Simulation summary

According to PET-OMat-S (machine-learned potential), InAl2N2As in Imm2 (remark: without LO-TO splitting) has a highest optical phonon frequency at Γ of 730 cm⁻¹.
At the GLLB-SC level, GeSiO4 in Cmmm (-0.8% uniaxial strain along [100]) shows an effective mass of electrons of 0.39 m₀.